Formula & Case & Theory & Remark & Result \\
\hline
a-In–Ga–Zn–O with cation ratio In:Ga:Zn = 1:1:2 & O atom (bonded to 3 Zn; 3.35 Å from the defect) at interstitial H (charge -1; as H on metal; nearest metals Zn at 1.7 Å, Zn at 1.8 Å, Zn at 2.8 Å, Zn at 3.0 Å and In at 3.0 Å) & LAK on r2SCAN geometries & such values missed their lab check; a learned potential made the glass; usually not the lowest form at this charge & quadrupole coupling C_Q of ¹⁷O 3.80 MHz \\
a-In–Ga–Zn–O with cation ratio In:Ga:Zn = 10:1:1 & O atom (bonded to 3 In and 1 Ga; 2.72 Å from the defect) at an O vacancy holding one H (charge +1; as H on metal; the missing O was bonded to 3 In and 1 Ga; nearest metals Ga at 1.8 Å, In at 2.2 Å, In at 2.5 Å, In at 2.8 Å and In at 3.6 Å) & DFT-r2SCAN & such values missed their lab check; a learned potential made the glass; the structure isn't a minimum in HSE06 & quadrupole coupling C_Q of ¹⁷O -2.59 MHz; field-gradient asymmetry η 0.19 \\
amorphous In-Ga-Zn oxide (In:Ga:Zn = 2:3:1) & O atom (bonded to 1 In and 2 Ga; to 2 In and 2 Ga without the defect; 2.77 Å from the defect) at interstitial H (charge -1; as a hydroxyl; nearest metals Ga at 2.3 Å, Ga at 2.3 Å, Ga at 2.7 Å, In at 2.8 Å and In at 2.9 Å) & DFT-r2SCAN & such values missed their lab check; a learned potential made the glass; metals trap two of the electrons, and in HSE06 such forms are almost never as stable as charge +1 & quadrupole coupling C_Q of ¹⁷O 4.44 MHz; field-gradient asymmetry η 0.33 \\
a-In–Ga–Zn–O with cation ratio In:Ga:Zn = 5:1:6 & O atom (neighbours Zn at 1.90 Å (which has 4 O), Zn at 2.01 Å (5 O), In at 2.06 Å (5 O); 3.16 Å from the defect) at an O vacancy holding one H (charge -1; as H on metal; the missing O was bonded to 3 In and 1 Zn; nearest metals Zn at 1.7 Å, In at 1.9 Å, In at 2.7 Å, Zn at 3.1 Å and In at 3.2 Å) & DFT-r2SCAN & such values missed their lab check; a learned potential made the glass; metals trap two of the electrons, and in HSE06 such forms are almost never as stable as charge +1 & quadrupole coupling C_Q of ¹⁷O -2.88 MHz; field-gradient asymmetry η 0.78 \\
a-In–Ga–Zn–O with cation ratio In:Ga:Zn = 1:3:6 & O atom (bonded to 4 Zn; 2.19 Å from the defect) at an O vacancy with one H 3.6 Å away (charge -1; as H on metal; the missing O was bonded to 4 Zn; the metals nearest to the vacant site are Zn at 1.6 Å, In at 1.6 Å, Zn at 1.9 Å, Zn at 3.3 Å and Zn at 3.5 Å) & HSE06 on r2SCAN geometries & such values missed their lab check; a learned potential made the glass; metals trap two of the electrons, and in HSE06 such forms are almost never as stable as charge +1 & quadrupole coupling C_Q of ¹⁷O 4.13 MHz \\
Ga$_{2}$O$_{3}$ in the amorphous phase & O atom (bonded to 3 Ga at 1.84 to 1.87 Å), no defects, quench #6 & DFT-r2SCAN & such values missed their lab check; a learned potential made the glass & quadrupole coupling C_Q of ¹⁷O 5.02 MHz; field-gradient asymmetry η 0.23 \\
amorphous oxide of Ga and Zn in the atomic ratio 2:1 & O atom (bonded to 2 Ga; to 2 Ga and 1 Zn without the defect; 1.78 Å from the defect) at interstitial H (charge +1; as a hydroxyl; nearest metals Ga at 2.4 Å, Ga at 2.4 Å, Ga at 2.6 Å, Ga at 2.9 Å and Ga at 2.9 Å) & DFT-r2SCAN & such values missed their lab check; a learned potential made the glass; includes a lasting rearrangement of the glass & quadrupole coupling C_Q of ¹⁷O 4.69 MHz; field-gradient asymmetry η 0.72 \\
amorphous oxide of Ga and Zn in the atomic ratio 1:1 & O atom (bonded to 1 Ga and 2 Zn; 3.98 Å from the defect) at an O vacancy (charge 0; the missing O was bonded to 2 Ga and 1 Zn; nearest metals Ga at 1.5 Å, Ga at 1.7 Å, Ga at 3.5 Å, Ga at 3.6 Å and Zn at 3.6 Å) & LAK on r2SCAN geometries & such values missed their lab check; a learned potential made the glass; includes a lasting rearrangement of the glass & quadrupole coupling C_Q of ¹⁷O 4.85 MHz \\